Ge3SnSi2N8 in Pm
functional: PW91
remark: doubtful: it includes the strain energy of another functional's geometry
excess enthalpy over a mechanical mixture of P6̄ Ge₃Si₃N₈ and P6̄ Ge₃Sn₃N₈: 63.77 meV per atom